Simulation summary

DFT-r2SCAN gives Zn_Ga at the (0001) I2 stacking fault in GaN (gallium nitride) in P63mc (defect charge of -1) a Q_Bader(Zn), site nearest the fault plane of 1.11 e, a shortest interatomic distance from Zn at the site adjacent to the fault plane (closest site) of 2.015 Å, a Q_Bader(Zn), far from the fault of 1.12 e and a nearest-neighbor distance of Zn far from the fault of 2.02 Å.
DFT-r2SCAN gives Ga-site Ta in InGaZnO4 (indium gallium zinc oxide) in P2/m (row-ordered Ga/Zn, charge state +2) an average Bader charge of 4 Zn atoms 3.4 Å from the defect center of 1.34 e and a Bader effective charge of an individual In atom at a distance of 3.7 Å from the defect center of 1.95 e.
r2SCAN on r2SCAN+rVV10 geometries predicts that a surface Zn atom (bonded to 3 O, and to S of the adsorbate; 1.3 Å below the adsorbate-free surface's top heavy atom; one of 2 alike) beside the adsorbed product of the step OH* + EtSH → SEt* + H2O on hydroxylated wurtzite ZnO(0001), with 5.6 bridging OH per nm² (coverage 0.92 per nm²) (remark: the slab has an unscreened polarization field; the product may have lower forms) has a ground-state Bader charge of Zn of 1.18 e and a final-state partial charge on Zn from Bader analysis, including the charge of the core hole of 1.72 e.
DFT-r2SCAN predicts that an added zinc atom in amorphous silicon oxycarbide with 9% C and no H (charge state q = +1, lowest-energy site per supercell, averaged over supercells) (remark: the glass is a bond-switching model) has a Q_B(Zn) of 0.90 e and a net spin moment of 1 μ_B.
DFT-r2SCAN predicts that vacancy-mediated migration of Zn in MoSi2 (molybdenum silicide) in I4/mmm (Si-site substitutional–vacancy pair, vacancy also on the Si site) has a Bader charge of Zn in the lowest-energy configuration of 0.16 e, a Zn magnetic moment in the lowest-energy configuration of 0.0 μ_B, a relaxation volume in the lowest-energy state of 0.4 Å^3, a closest Zn-Si contact in the lowest-energy structure of 2.52 Å and a closest Zn-Mo contact in the lowest-energy structure of 2.64 Å.
DFT-r2SCAN gives (111) cleavage through a layer of substitutional Zn on Si sites in Si in Fd-3m (1 Zn per 4 primitive in-plane unit cells (planar density 1.95 × 10¹⁴ cm⁻²), electrically neutral cell, cleaved between layers initially 2.36 Å apart, Zn on the relaxed fracture surface) a net Bader charge of zinc of 0.21 e, a shortest zinc-silicon distance of 2.332 Å and a z(Zn) − z(topmost host atom) of -0.71 Å.
r2SCAN+rVV10 gives one zinc atom on an unsupported 1H-WS2 monolayer with two neighbouring sulfur vacancies on the upper side (adsorbed from above) a Q_B(Zn) of 0.30 e, a Hirshfeld magnetic moment of Zn of 0.22 μ_B, a net spin moment of 2 μ_B and a r_min(Zn–W) of 2.59 Å.
DFT-r2SCAN predicts that an added zinc atom in amorphous SiO2 of normal density made by bond switching (0 charge state, average over supercells) (remark: the glass is a bond-switching model) has a Zn Bader charge, initial configuration of migration of 0.08 e, a total magnetic moment in the initial state of migration of 0 μ_B, a nearest-neighbor distance of Zn in the initial state of migration of 3.22 Å and an E_strain of the glass (initial state of migration) of 0.01 eV.
DFT-r2SCAN predicts that interstitial Zn in TiSi2 in Fddd has a net Bader charge of zinc of -0.87 e, a Zn magnetic moment of 0.0 μ_B, a relaxation volume of 19.9 Å^3, a shortest zinc-silicon distance of 2.18 Å and a shortest zinc-titanium distance of 2.59 Å.